DFT results

With DFT (r2SCAN), we obtain for AlGe2Ta5 in I4/mcm a mean interband ε2 from 800 to 2500 nm of 42.
Calculations on Ba3Cl2Ir in C2/m with r2SCAN+rVV10 yield a mean interband ε2 from 800 to 2500 nm of 2.6.